First-principles data

Formula & Space group & System & Theory & Remark & Result \\
\hline
PtSnSeS$_{2}$ & C2/m & -1.5% biaxial strain parallel to (010) & r2SCAN+rVV10 & - & lattice constant a 14.86 Å; lattice constant b 3.654 Å; lattice constant c 9.447 Å; density 6.339 g/cm³; mean distance to the nearest neighbour 2.388 Å; shortest distance from S to its first shell of neighbours 2.345 Å \\
lanthanum rhodium zinc germanide La$_{2}$Rh$_{4}$ZnGe$_{3}$ & P$\bar{4}$m2 & - & r²SCAN & - & lattice constant a 4.254 Å; lattice constant c 10.24 Å; density 8.720 g/cm³; mean distance to the nearest neighbour 2.637 Å \\
Sn$_{7}$Ge$_{3}$PbSi & P3m1 & P = 3 GPa & r²SCAN & - & lattice constant a 4.369 Å; lattice constant c 21.44 Å; density 6.016 g/cm³; mean distance to the nearest neighbour 2.633 Å; shortest distance from Sn to its first shell of neighbours 2.609 Å; longest distance from Sn to its first shell of neighbours 2.794 Å \\
HfSSe & P3m1 & -3% biaxial strain in the (0001) plane & r2SCAN+D3(BJ) & - & lattice constant a 3.571 Å; lattice constant c 6.112 Å; density 7.124 g/cm³; mean distance to the nearest neighbour 2.553 Å; shortest distance from Se to its first shell of neighbours 2.638 Å; longest distance from Se to its first shell of neighbours 2.638 Å \\
SnGeSe4 & P-42c & - & PBEsol & - & lattice constant a 5.837 Å; lattice constant c 9.933 Å; density 4.977 g/cm³; mean distance to the nearest neighbour 2.405 Å \\
intermetallic LaPdCuZn & R3m & - & r²SCAN & - & lattice constant a 4.359 Å; lattice constant c 14.62 Å; density 7.752 g/cm³; mean distance to the nearest neighbour 2.667 Å \\
NaLi$_{2}$Zr$_{3}$Rh$_{3}$Sn$_{3}$ & Imm2 & - & HSE06 & - & lattice constant a 4.574 Å; lattice constant b 13.72 Å; lattice constant c 6.482 Å; density 7.961 g/cm³; mean distance to the nearest neighbour 2.772 Å; shortest distance from Na to its first shell of neighbours 2.822 Å \\
Mg2V2IBr7 & Cm & - & r2SCAN+D3(BJ) & not the ground state & lattice constant a 12.73 Å; lattice constant b 7.697 Å; lattice constant c 9.168 Å; density 4.272 g/cm³; mean distance to the nearest neighbour 2.661 Å; β of the conventional cell 133.6 ° \\
FeIr5 & Cmmm & +1.2% uniaxial strain along [100] & r²SCAN & - & lattice constant a 3.881 Å; lattice constant b 11.41 Å; lattice constant c 3.797 Å; density 20.08 g/cm³; mean distance to the nearest neighbour 2.678 Å; shortest distance from Fe to its first shell of neighbours 2.661 Å \\
palladium germanide Pd$_{4}$Ge & P2/m & - & r²SCAN & - & lattice constant a 4.042 Å; lattice constant b 3.927 Å; lattice constant c 5.372 Å; density 10.47 g/cm³; mean distance to the nearest neighbour 2.477 Å; mean distance from Ge to its 8 nearest neighbours 2.480 Å \\
intermetallic TaNb$_{3}$Ni$_{2}$ & Amm2 & - & r²SCAN & - & lattice constant a 3.566 Å; lattice constant b 4.200 Å; lattice constant c 12.33 Å; density 10.38 g/cm³; mean distance to the nearest neighbour 2.605 Å; shortest distance from Ni to its first shell of neighbours 2.595 Å \\
Fr$_{2}$AsOCl$_{4}$F & I4mm & - & HSE06 & doubtful & lattice constant a 7.172 Å \\